Compound & Space group & Theory & Raman shift of the strongest line [cm^-1] & Area percentage of the strongest Raman peak & Raman efficiency of the strongest peak [×10⁻⁹ per cm per sr] & Spectrally integrated Raman efficiency (all bands) [×10⁻⁹ per cm per sr] & ⟨ε$_{∞}$⟩ \\
\hline
Na2HPO3·5H2O & Pmn21 & r2SCAN+rVV10 and r2SCAN & 3546 & 17 & 41 & 250 & 2.14 \\
cubic Ba1 Mg1 O6 Sr1 Te1 & F-43m & r²SCAN & 753 & 66 & 230 & 350 & 3.60 \\